Computed values

Compound  Space group  Case  Theory  Remark  Result
orthorhombic MgGeN2  Pna21  Bi substituting for Mg, 1 in 8  r²SCAN+rVV10  -  total spin magnetic moment of the cell 1 μ_B; largest single-site spin moment (m_max) 0.188 μ_B
Ti2Fe2IrRhAl2  P-4m2  neutral Ir-on-Al antisite, 32-atom cell  PBEsol  doubtful  total spin magnetic moment of the cell 2 μ_B
K₄ThO₄  C2/m  neutral Th(K) (4-fold site), 27 atoms per supercell  r²SCAN+rVV10  -  total spin magnetic moment of the cell 1 μ_B; largest single-site spin moment (m_max) 0.021 μ_B
ramsdellite-type titanium dioxide  -  Ca(Ti), doped with 12.5% calcium  PBEsol  -  total spin magnetic moment of the cell 2 μ_B; largest single-site spin moment (m_max) 0.621 μ_B
AgC2N3  Pnma  As substituting for C (site 2 of 2), 1 in 16  PBEsol+SOC  -  total spin magnetic moment of the cell 1.002 μ_B; largest single-site spin moment (m_max) 0.360 μ_B; maximum absolute m_orb over all atomic sites 0.034 μ_B
CaF2  Fm-3m  Nb substituting for Ca, 5% Nb  HSE06  doubtful: a missing or small moment may come from starting with too little spin, or none  total spin magnetic moment of the cell 1 μ_B; largest single-site spin moment (m_max) 0.666 μ_B
barium metavanadate  C222  Ge(V) (site 1 of 2), 1/6 substitution  PBEsol  -  total spin magnetic moment of the cell 1 μ_B; largest single-site spin moment (m_max) 0.384 μ_B
zinc-blende GaSb  F-43m  Ag substituting for Ga, 3.7% Ag  PBEsol  doubtful: the moment doesn't fit the electron count, so bands are partly filled on this k-mesh  total spin magnetic moment of the cell 0.731 μ_B; largest single-site spin moment (m_max) 0.053 μ_B
In₆ReO₁₂  R3̄  neutral Cuᵢ, 38 atoms per supercell  r²SCAN  -  total spin magnetic moment of the cell 2.995 μ_B
MnFeGe  P31m  Pb(Ge) (next to 6 Fe and 3 Mn), 1/9 substitution  r²SCAN  doubtful  total spin magnetic moment of the cell 48.21 μ_B
15R-zinc sulphide  R3m  Sb(S) (site 4 of 5), doped with 20% antimony  LDA  doubtful  total spin magnetic moment of the cell 0.305 μ_B; largest single-site spin moment (m_max) 0.129 μ_B
HfGe₃O₈  P2/m  neutral Va(Hf), 48 atoms per supercell  r²SCAN  doubtful: the moment doesn't fit the electron count, so bands are partly filled on this k-mesh  total spin magnetic moment of the cell 3.889 μ_B; largest single-site spin moment (m_max) 0.764 μ_B
ZnInAlTe₄  I4̄  Zr(In), 1/5 substitution  r²SCAN  -  total spin magnetic moment of the cell 1 μ_B; largest single-site spin moment (m_max) 0.631 μ_B
Ca₂TeCl₂  P3̄m1  Br(Te), 1/6 substitution  LDA  doubtful  total spin magnetic moment of the cell 0.000 μ_B; largest single-site spin moment (m_max) 0.000 μ_B
NbCr₂Se₆  -  neutral Va(Se) (next to 2 Cr and 1 Nb) in a sheet, 27 atoms per supercell  LDA  doubtful  total spin magnetic moment of the cell 14.46 μ_B
perovskite yttrium scandate  -  Te(Sc), 1/8 substitution  r²SCAN  -  total spin magnetic moment of the cell 1 μ_B
Na₃InCl₆  R3  Pb(Na) (site 3 of 3), 1/9 substitution  SCAN  -  total spin magnetic moment of the cell 1 μ_B; largest single-site spin moment (m_max) 0.397 μ_B
ordered Hg₀.₇₅Zn₀.₂₅Se₀.₂₅Te₀.₇₅  R3m  Bi(Te) (next to 4 Hg), 1/12 substitution  PBEsol  doubtful: the moment doesn't fit the electron count, so bands are partly filled on this k-mesh  total spin magnetic moment of the cell 0.636 μ_B; largest single-site spin moment (m_max) 0.119 μ_B
Mg₂MoInO₆  R3  Ca(Mg) (site 1 of 2), 1/8 substitution  LDA  doubtful: the moment doesn't fit the electron count, so bands are partly filled on this k-mesh  total spin magnetic moment of the cell 3.785 μ_B; largest single-site spin moment (m_max) 0.692 μ_B
ordered Mg₀.₅Zn₀.₅S₀.₈₇₅Se₀.₁₂₅  Pm  neutral Va(Zn) (site 3 of 4), 32 atoms per supercell  r²SCAN  -  total spin magnetic moment of the cell 2 μ_B; largest single-site spin moment (m_max) 0.363 μ_B
tetragonal SnTiO₃  -  Al(Sn), doped with 25% aluminum  MVS  -  total spin magnetic moment of the cell 1.001 μ_B; largest single-site spin moment (m_max) 0.277 μ_B
Ag₂HgGeSe₂Te₂  C2  Ni(Ag), 1/8 substitution  N12  doubtful  total spin magnetic moment of the cell 0.188 μ_B; largest single-site spin moment (m_max) 0.133 μ_B
Na₂PdSe₂  Cmc2₁  Cl(Se) (site 2 of 2), doped with 12.5% chlorine  optB88-vdW  doubtful  total spin magnetic moment of the cell 0.333 μ_B; largest single-site spin moment (m_max) 0.082 μ_B
SrAgCrSe₃  P2₁/m  neutral Va(Cr), 24 atoms per supercell  MVS  doubtful: the moment doesn't fit the electron count, so bands are partly filled on this k-mesh  total spin magnetic moment of the cell 6.854 μ_B; largest single-site spin moment (m_max) 3.266 μ_B